B3LYP-D4/C-PCM run on first transition state in the aqueous cleavage of the Si-O bond of Si(CH3)3-OSi(OH)3 (a cluster model of a silylated oxide or low-k film) by H2O2 (keeping its O-O bond), 3 further explicit waters, etchant at 1 mol/L, associative path; at this point: Si-O forms and 2 H transfers finished: internuclear distance of the scissile Si–O bond to the leaving group = 1.871 angstrom, modulus of the imaginary frequency ωi = 206 1/cm, bond-forming Si–O distance = 1.981 angstrom, attack angle relative to the bond to the leaving group = 169 °
B3LYP-D4/C-PCM run on the first intermediate in the aqueous cleavage of the Si-O bond of Si(OSiH3)2F-OSiH3 (a cluster model of SiO2) by H2O2 (keeping its O-O bond), 3 further explicit waters, etchant at 1 mol/L, associative path; at this point: adduct finished: internuclear distance of the scissile Si–O bond to the leaving group = 1.653 angstrom